First-principles data

Calculations on the H(i)–Ag(Si) pair in silicon-I (overall spin moment 2 μB when the defect charge is 0, 1 μB when it is -1) with HSE06 + one-dimensional multiphonon theory (remark: the spin is unsure; from an extrapolated curve; such values missed their lab check badly, and real capture can be far faster) yield a σn (direct multiphonon, 300 K, q = 0) of 1.3e-17 cm², a σn (direct multiphonon, 150 K, q = 0) of 6.4e-19 cm², a σn (direct multiphonon, 450 K, q = 0) of 5.5e-17 cm², a nonradiative electron capture coefficient at 300 K, direct multiphonon emission, for a center initially in charge state 0 of 2.7e-10 cm³/s and an Ea of the electron capture cross section around 300 K, defect initially in charge state 0 of 0.10 eV.

With DD-r2SCAN + one-dimensional multiphonon theory with HSE06 coupling, we obtain for the point defect V(Ga) in CuAu-I ordered In0.5Ga0.5As (overall spin moment 0 μB when the defect charge is -1, 1 μB when it is -2) (remark: the spin is unsure; may be a broken-symmetry spin state; the carrier changes its orbital on the way; from an extrapolated curve; other routes probably dominate; near or past the s-wave limit, so it only shows fast capture; such values missed their lab check badly, and real capture can be far faster) a hole capture cross-section σp at 300 K via direct multiphonon emission, defect charge q = -2 before capture of 1.2e-13 cm².

Calculations on interstitial Hf in monoclinic HfO2 (space group P21/c) (net spin 1 μB at charge +1 and 0 μB at charge 0, in a metastable form at charge +1) with HSE06 + one-dimensional multiphonon theory (remark: near or past the s-wave limit, so it only shows fast capture; depends on where the coupling is taken; such values missed their lab check badly, and real capture can be far faster) yield a σn (direct multiphonon, 300 K, q = +1) of 5.2e-14 cm², a σn (direct multiphonon, 150 K, q = +1) of 7.5e-14 cm², a σn (direct multiphonon, 450 K, q = +1) of 4.4e-14 cm², a nonradiative electron capture coefficient at 300 K, direct multiphonon emission, for a center initially in charge state +1 of 4.8e-07 cm³/s and an Ea of the electron capture cross section around 300 K, defect initially in charge state +1 of -0.01 eV.

Calculations on the point defect P(O) in alpha-aluminium oxide (net spin moment: 0 μB for charge +3, 1 μB for charge +2, metastable defect configuration for charge +3) with HISS + one-dimensional multiphonon theory with HSE06 coupling (remark: it has rearranged away from the named sites; one charge is never the lowest (negative U); other routes probably dominate; depends on where the coupling is taken; such values missed their lab check badly, and real capture can be far faster) yield a σn (direct multiphonon, 300 K, q = +3) of 1.3e-23 cm².

With DD-r2SCAN + one-dimensional multiphonon theory with HSE06 coupling, we obtain for the point defect C(i) in wurtzite aluminum nitride (space group P63mc, #186) (net spin moment: 1 μB for charge -1, 0 μB for charge -2, metastable defect configuration for charge -2) (remark: such values missed their lab check badly, and real capture can be far faster) a σn (direct multiphonon, 300 K, q = -1) of 2.9e-17 cm².

Calculations on Cu on Ga's site in wurtzite GaN (space group P63mc) (net spin 3 μB at charge +1 and 2 μB at charge 0) with HISS + one-dimensional multiphonon theory with HSE06 coupling (remark: the carrier changes its orbital on the way; near or past the s-wave limit, so it only shows fast capture; such values missed their lab check badly, and real capture can be far faster) yield a hole capture cross-section σp at 300 K via direct multiphonon emission, defect charge q = 0 before capture of 3.6e-14 cm².

Calculations on the point defect Co(i) in 4H-silicon carbide (space group P63mc, #186) (net spin moment: 2 μB for charge +1, 1 μB for charge 0, metastable defect configuration for charge +1) with HSE06 + one-dimensional multiphonon theory (remark: one charge is never the lowest (negative U); from an extrapolated curve; other routes probably dominate; such values missed their lab check badly, and real capture can be far faster) yield a σn (direct multiphonon, 300 K, q = +1) of 5.6e-21 cm², a σn (direct multiphonon, 150 K, q = +1) of 2.4e-21 cm², a σn (direct multiphonon, 450 K, q = +1) of 1.8e-20 cm², a nonradiative electron capture coefficient at 300 K, direct multiphonon emission, for a center initially in charge state +1 of 1.1e-13 cm³/s, an Ea of the electron capture cross section around 300 K, defect initially in charge state +1 of 0.06 eV and a hole capture cross-section σp at 300 K via direct multiphonon emission, defect charge q = 0 before capture of 2.8e-19 cm².

With HSE06 + one-dimensional multiphonon theory, we obtain for Si on Zr's site in monoclinic ZrO2 (space group P21/c) (net spin 0 μB at charge 0 and 1 μB at charge -1, in a metastable form at charge -1) (remark: from an extrapolated curve; near or past the s-wave limit, so it only shows fast capture; such values missed their lab check badly, and real capture can be far faster) a σn (direct multiphonon, 300 K, q = 0) of 1.6e-15 cm², a σn (direct multiphonon, 150 K, q = 0) of 5.8e-16 cm², a σn (direct multiphonon, 450 K, q = 0) of 3e-15 cm², a nonradiative electron capture coefficient at 300 K, direct multiphonon emission, for a center initially in charge state 0 of 1.1e-08 cm³/s and an Ea of the electron capture cross section around 300 K, defect initially in charge state 0 of 0.04 eV.